DFT results

## elemental ruthenium (Ru) (P6_3/mmc), Cr_Ru at the (10-12) CTB
DFT-r2SCAN results
remark: not checked against measurements; the guest's magnetic state differs between sites
segregation energy (on the tighter site in the fault plane, negative if bound): -0.412 eV

## carborundum (SiC) (F-43m), P substituting for C at an intrinsic stacking fault (ISF) on (111), charge +1
HSE06 on r2SCAN geometries (VASP) results
remark: not checked against measurements; uncertain by about 0.01 eV from the potential step across the fault
segregation energy (on the site nearest the fault plane, negative if bound, from the side of the polar fault on which the guest's energy is lower): 0.160 eV
segregation energy (on the lowest site near the fault, negative if bound, from the side of the polar fault on which the guest's energy is lower): -0.041 eV